DFT results

RS-DDH+SOC run on RbNaZnS2 (space group C2/c) finished: calculated energy band gap = 4.24 eV